DFT results

Compound & Method & Formation energy per atom [eV per atom] & observed \\
\hline
3R-TaS2 & rVV10 & -1.15 & TaS2 (phase not stated): formation enthalpy -354 kJ/mol (298.15 K) \\